With DFT-r2SCAN, we obtain for a slab model of the (001) surface of VSiO₃ (about 10 Å thick, orientation given in the ordered crystal's axes, with selenium in place of the outermost oxygen) an ionization energy of 5.0 eV.

With DFT-r2SCAN, we obtain for Ca₂LaCu (110) (P4mm) (t_film = 10.2 Å) a surface energy of 0.6 J/m2.

With DFT-HSE06, we obtain for BaMgO₂ (P3₁21) a theoretical widest gap near the Fermi level of 4.728 eV and a theoretical gap between filled and empty levels of 4.728 eV.

Calculations on neutral interstitial P (Pᵢ) in Sr₂Pt₆BP (R3̄m) (30-atom simulation cell, with respect to the elemental phases) with DFT-PBEsol yield a defect formation energy of 0.7 eV.